DFT-HSE06 run on GeSe2S (space group Pna21) finished: computed band-gap energy = 2.52 eV
r2SCAN+rVV10 run on RuCo₂Sb₄ (space group P2₁/c, #14) finished: computed band-gap energy = 0.00 eV
DFT-r2SCAN run on MoAu₄O₄ (space group Pca2₁, #29) finished: computed band-gap energy = 0.00 eV
DFT-r2SCAN run on FeSb (space group Pbcm) finished: computed band-gap energy = 0.00 eV
DFT-r2SCAN run on YFeAl2 (space group Cmcm) finished: computed band-gap energy = 0.00 eV
DFT-HSE06 run on rhombohedral AlBiO₃ finished: computed band-gap energy = 4.14 eV
r2SCAN+rVV10 run on RuHfCu₂S₅ (space group P2₁/c, #14) finished: computed band-gap energy = 0.00 eV
DFT-HSE06 run on Pa₃Bi₂LuO₁₂ (space group C2/m, #12) finished: computed band-gap energy = 4.39 eV